When gaseous PCl2(NEtMe) (name: dichloro(ethylmethylamino)phosphine) is calculated with binary-encounter-Bethe (BEB) theory on G0W0 levels//ωB97X-D3(BJ) (remark: not checked against measurements), the total EI cross section (10 eV) is 0.0728 Å², the total EI cross section (12 eV) is 0.775 Å², the total EI cross section (15 eV) is 3.07 Å², the total EI cross section (20 eV) is 7.99 Å², the total EI cross section (30 eV) is 14.9 Å² and the total EI cross section (50 eV) is 20.4 Å².
We ran binary-encounter-Bethe (BEB) theory on G0W0 levels//ωB97X-D3(BJ) on gaseous YCl2(NHMe) (name: dichloro(methylamido)yttrium) (remark: not checked against measurements) and found that its total EI cross section (10 eV) is 0.0936 Å², its total EI cross section (12 eV) is 0.667 Å², its total EI cross section (15 eV) is 3.24 Å², its total EI cross section (20 eV) is 7.35 Å², its total EI cross section (30 eV) is 12.6 Å² and its total EI cross section (50 eV) is 16.6 Å².
When gaseous GeMe3(OtBu) (name: (tert-butoxy)trimethylgermane) is calculated with binary-encounter-Bethe (BEB) theory on G0W0 levels//ωB97X-D3(BJ) (remark: not checked against measurements), the total EI cross section (10 eV) is 0.0565 Å², the total EI cross section (12 eV) is 0.721 Å², the total EI cross section (15 eV) is 3.14 Å², the total EI cross section (20 eV) is 9.39 Å², the total EI cross section (30 eV) is 18.3 Å² and the total EI cross section (50 eV) is 25.4 Å².
We ran binary-encounter-Bethe (BEB) theory on G0W0 levels//ωB97X-D3(BJ) on gaseous IrCl3(NH2) (name: amidotrichloroiridium) (remark: not checked against measurements) and found that its total EI cross section (10 eV) is 0.0189 Å², its total EI cross section (12 eV) is 0.733 Å², its total EI cross section (15 eV) is 3.31 Å², its total EI cross section (20 eV) is 7.86 Å², its total EI cross section (30 eV) is 13.8 Å² and its total EI cross section (50 eV) is 18.5 Å².